Ag2As2Ba(100) surface (space group I4/mmm), d_slab = 6.7 Å by DFT-PBEsol -> average nearest-neighbor distance ⟨d_NN⟩ 2.731 Å, slab thickness d between the centres of the outermost atoms 4.873 Å, minimum nearest-neighbour distance 2.485 Å